[rev-vdW-DF2] the sublimation 1/2 Ga2(mmp)2(Me)4(s) → GaC7H17O2(g), molecular crystal, space group P21/c, 2 formula units per primitive cell, hypothetical packing copied from the In analogue (remark: this method missed its lab check on differences between like compounds): change in zero-point energy on sublimation = -5.1 kJ/mol
[rev-vdW-DF2] sublimation of ZnCl2, P42/nmc, layered, Z(primitive) = 2 (remark: this method missed its lab check on differences between like compounds): change in zero-point energy on sublimation = -2.5 kJ/mol
[rev-vdW-DF2] sublimation of Mo2Cl10, crystalline molecular solid, P-1 symmetry, primitive-cell Z = 1 (remark: this method missed its lab check on differences between like compounds; the crystal has an imaginary mode; the crystal's electronic state is unsure): change in zero-point energy on sublimation = -1.4 kJ/mol
[rev-vdW-DF2] 1/4 W4Cl16S4(s) → WCl4S(g), molecular solid, P21/c, 2 f.u. per primitive cell (remark: this method missed its lab check on differences between like compounds): change in zero-point energy on sublimation = -2.2 kJ/mol
[rev-vdW-DF2] solid Zn(C9H16NO2)2 (C9H16NO2 has SMILES COCCCN=C(C)C=C(C)[O-]), molecular crystal, space group P2/c, 2 formula units per primitive cell (remark: this method missed its lab check on differences between like compounds): change in zero-point energy on sublimation = -7.0 kJ/mol
[rev-vdW-DF2] solid C8H12GeO8 (SMILES CC(=O)[O][Ge]([O]C(C)=O)([O]C(C)=O)[O]C(C)=O), molecular crystal, space group P-421c, 2 formula units per primitive cell, hypothetical packing copied from the Si analogue (remark: this method missed its lab check on differences between like compounds): change in zero-point energy on sublimation = -2.5 kJ/mol
[rev-vdW-DF2] solid Cu(thd)2, molecular solid, P21/c, 2 f.u. per primitive cell (remark: this method missed its lab check on differences between like compounds): change in zero-point energy on sublimation = -2.5 kJ/mol
[rev-vdW-DF2] solid Sn(C10H22Se2)Cl4 (C10H22Se2 has SMILES CCCC[Se]CC[Se]CCCC), molecular crystal, space group C2/c, 2 formula units per primitive cell (remark: this method missed its lab check on differences between like compounds): change in zero-point energy on sublimation = -3.7 kJ/mol
[rev-vdW-DF2] the sublimation Nb4Cl16F4(s) → Nb4Cl16F4(g), molecular crystal, space group P-1, 1 formula unit per primitive cell (remark: this method missed its lab check on differences between like compounds): change in zero-point energy on sublimation = -2.5 kJ/mol
[rev-vdW-DF2] sublimation of HfI4, infinite chains, sp. gr. C2/c, primitive cell containing 4 f.u. (remark: this method missed its lab check on differences between like compounds): change in zero-point energy on sublimation = -1.5 kJ/mol
[rev-vdW-DF2] the sublimation Mg2(dmamp)2(acac)2(s) → Mg2(dmamp)2(acac)2(g), molecular crystal, space group P-1, 1 formula unit per primitive cell (remark: this method missed its lab check on differences between like compounds): change in zero-point energy on sublimation = -5.7 kJ/mol
[rev-vdW-DF2] sublimation Al2(C6H11O)2Cl4(s) → Al2(C6H11O)2Cl4(g) (C6H11O has SMILES [O-]C1CCCCC1), crystalline molecular solid, P-1 symmetry, primitive-cell Z = 1 (remark: this method missed its lab check on differences between like compounds): change in zero-point energy on sublimation = -2.1 kJ/mol
[rev-vdW-DF2] solid-phase Hf(C5H5)2Cl2, hypothetical molecular crystal built by substitution into the Zr analogue's structure, P-1, 4 f.u. per primitive cell (remark: this method missed its lab check on differences between like compounds): change in zero-point energy on sublimation = -2.6 kJ/mol
[rev-vdW-DF2] solid-phase Sn(NO3)4, molecular solid, P21/c, 4 f.u. per primitive cell (remark: this method missed its lab check on differences between like compounds): change in zero-point energy on sublimation = -3.5 kJ/mol
[rev-vdW-DF2] sublimation 1/2 Ga2(C2H4S2)2(Me)2(s) → GaC3H7S2(g) (C2H4S2 has SMILES [S-]CC[S-]), crystalline molecular solid, P-1 symmetry, primitive-cell Z = 1 (remark: this method missed its lab check on differences between like compounds; a free molecule has an imaginary mode): change in zero-point energy on sublimation = -3.8 kJ/mol
[rev-vdW-DF2] solid In(iPr-amd)3, molecular crystal, space group R3, 1 formula unit per primitive cell, an ordered model of a disordered crystal (remark: this method missed its lab check on differences between like compounds): change in zero-point energy on sublimation = -2.5 kJ/mol
[rev-vdW-DF2] sublimation 1/2 Al2(OSiMe3)2Cl4(s) → AlC3Cl2H9OSi(g), molecular solid, P21/c, 2 f.u. per primitive cell (remark: this method missed its lab check on differences between like compounds): change in zero-point energy on sublimation = -5.4 kJ/mol
[rev-vdW-DF2] solid Ta(C2H6Te)Cl5 (C2H6Te has SMILES C[Te]C), molecular crystal, space group Cmc21, 2 formula units per primitive cell (remark: this method missed its lab check on differences between like compounds): change in zero-point energy on sublimation = -2.4 kJ/mol
[rev-vdW-DF2] solid Ni(C12H28NP2SeTe)2 (C12H28NP2SeTe has SMILES CC(C)P(=[Se])(N=P([Te-])(C(C)C)C(C)C)C(C)C), molecular crystal, space group P-1, 1 formula unit per primitive cell (remark: this method missed its lab check on differences between like compounds): change in zero-point energy on sublimation = -3.1 kJ/mol
[rev-vdW-DF2] sublimation Ga2(NHtBu)2Cl4(s) → Ga2(NHtBu)2Cl4(g), molecular solid, P21/c, 2 f.u. per primitive cell (remark: this method missed its lab check on differences between like compounds): change in zero-point energy on sublimation = -1.7 kJ/mol
[rev-vdW-DF2] solid In(Me)3, molecular solid, P42/n, 8 f.u. per primitive cell (remark: this method missed its lab check on differences between like compounds; the crystal has an imaginary mode): change in zero-point energy on sublimation = -5.7 kJ/mol
[rev-vdW-DF2] sublimation of Be(BH4)2, infinite chains, sp. gr. I41cd, primitive cell containing 8 f.u. (remark: this method missed its lab check on differences between like compounds): change in zero-point energy on sublimation = -9.1 kJ/mol
[rev-vdW-DF2] solid-phase SiH3I, molecular solid, P21/c, 4 f.u. per primitive cell (remark: this method missed its lab check on differences between like compounds): change in zero-point energy on sublimation = -2.1 kJ/mol
[rev-vdW-DF2] solid C10H32Si6 (SMILES C[SiH]1[Si](C)(C)[Si](C)(C)[SiH](C)[Si](C)(C)[Si]1(C)C), molecular solid, P21/c, 2 f.u. per primitive cell (remark: this method missed its lab check on differences between like compounds): change in zero-point energy on sublimation = -3.5 kJ/mol
[rev-vdW-DF2] solid B3N3H6 (SMILES B1NBNBN1), molecular crystal, space group P43212, 4 formula units per primitive cell (remark: this method missed its lab check on differences between like compounds): change in zero-point energy on sublimation = -2.9 kJ/mol
[rev-vdW-DF2] solid Ti(C4H9Se)2(C5H5)2 (C4H9Se has SMILES CC(C)(C)[Se-]), molecular solid, space group C2/c, 2 f.u. per primitive cell, ordered approximation to the disordered crystal (remark: this method missed its lab check on differences between like compounds): change in zero-point energy on sublimation = 1.2 kJ/mol
[rev-vdW-DF2] sublimation 1/2 Zn2(C10H24N3O)2(Et)2(s) → ZnC12H29N3O(g) (C10H24N3O has SMILES CN(C)CC([O-])(CN(C)C)CN(C)C), crystalline molecular solid, P-1 symmetry, primitive-cell Z = 1 (remark: this method missed its lab check on differences between like compounds): change in zero-point energy on sublimation = -3.6 kJ/mol
[rev-vdW-DF2] solid Al2(C12H18N2O2)(Me)4 (C12H18N2O2 has SMILES CC([O-])=CC(C)=NCCN=C(C)C=C(C)[O-]), crystalline molecular solid, P-1 symmetry, primitive-cell Z = 1 (remark: this method missed its lab check on differences between like compounds): change in zero-point energy on sublimation = -7.0 kJ/mol
[rev-vdW-DF2] solid Cu(C8H5F3NO)2 (C8H5F3NO has SMILES [O-]C(=Cc1ccccn1)C(F)(F)F), molecular crystal, space group P-1, 2 formula units per primitive cell (remark: this method missed its lab check on differences between like compounds): change in zero-point energy on sublimation = -3.0 kJ/mol
[rev-vdW-DF2] solid Ru(C5Me5)2, molecular crystal, space group Cmce, 2 formula units per primitive cell, hypothetical packing copied from the Fe analogue (remark: this method missed its lab check on differences between like compounds): change in zero-point energy on sublimation = -3.8 kJ/mol
[rev-vdW-DF2] solid Co(cod)(C5H5), molecular crystal, space group P21/c, 4 formula units per primitive cell (remark: this method missed its lab check on differences between like compounds): change in zero-point energy on sublimation = -2.9 kJ/mol
[rev-vdW-DF2] sublimation of WSF4, chain structure, space group Pca21, 8 formula units per primitive cell (remark: this method missed its lab check on differences between like compounds): change in zero-point energy on sublimation = -2.1 kJ/mol